According to collision theory for hard spheres 5 Å across, gas-phase SiH2Cl2 activation by RhCl(PF3) through oxidative addition to yield RhH(SiHCl2)Cl(PF3) (remark: not checked against measurements; no saddle was found, and the real rate may be far lower; needs a change of spin, so may be far slower; may be far slower at low pressure) has an upper bound on log10(k∞/cm³ molecule⁻¹ s⁻¹) on the singlet surface at 100 °C of -9.6, an upper bound on log10(k∞/cm³ molecule⁻¹ s⁻¹) on the singlet surface at 200 °C of -9.5, an upper bound on log10(k∞/cm³ molecule⁻¹ s⁻¹) on the singlet surface at 300 °C of -9.5 and an upper bound on log10(k∞/cm³ molecule⁻¹ s⁻¹) on the singlet surface at 400 °C of -9.5. At the collision-limit rate theory on PBE0-D3(BJ)//ωB97X-D3(BJ) level, the vapor-phase conversion of ScBr3 and AlCl3 into ScBr2Cl and AlBrCl2 by exchange of ligands (remark: not checked against measurements; no saddle was found, and the real rate may be far lower; the pair may be trapped as a complex) shows a log10 of an upper limit on the rate constant (cm³ molecule⁻¹ s⁻¹) at 100 °C in the high-pressure limit of -9.7, a log10 of an upper limit on the rate constant (cm³ molecule⁻¹ s⁻¹) at 200 °C in the high-pressure limit of -9.6, a log10 of an upper limit on the rate constant (cm³ molecule⁻¹ s⁻¹) at 300 °C in the high-pressure limit of -9.6 and a log10 of an upper limit on the rate constant (cm³ molecule⁻¹ s⁻¹) at 400 °C in the high-pressure limit of -9.6. According to collision-limit rate theory on PW6B95-D3(BJ)//ωB97X-D3(BJ), the vapor-phase conversion of ScCl3 and AlH3 into ScHCl2 and AlH2Cl by exchange of ligands (remark: not checked against measurements; no saddle was found, and the real rate may be far lower; the pair may be trapped as a complex) has a log10 of an upper limit on the rate constant (cm³ molecule⁻¹ s⁻¹) at 100 °C in the high-pressure limit of -16.3, a log10 of an upper limit on the rate constant (cm³ molecule⁻¹ s⁻¹) at 200 °C in the high-pressure limit of -14.5, a log10 of an upper limit on the rate constant (cm³ molecule⁻¹ s⁻¹) at 300 °C in the high-pressure limit of -13.2 and a log10 of an upper limit on the rate constant (cm³ molecule⁻¹ s⁻¹) at 400 °C in the high-pressure limit of -12.4. According to collision theory for hard spheres 5 Å across, the gas-phase ligand exchange SiH2Cl2 + Al(N(CH3)2)3 → SiH2ClN(CH3)2 + Al(N(CH3)2)2Cl (remark: not checked against measurements; no saddle was found, and the real rate may be far lower) has a log10 of an upper limit on the rate constant (cm³ molecule⁻¹ s⁻¹) at 100 °C in the high-pressure limit of -9.6, a log10 of an upper limit on the rate constant (cm³ molecule⁻¹ s⁻¹) at 200 °C in the high-pressure limit of -9.5, a log10 of an upper limit on the rate constant (cm³ molecule⁻¹ s⁻¹) at 300 °C in the high-pressure limit of -9.5 and a log10 of an upper limit on the rate constant (cm³ molecule⁻¹ s⁻¹) at 400 °C in the high-pressure limit of -9.4.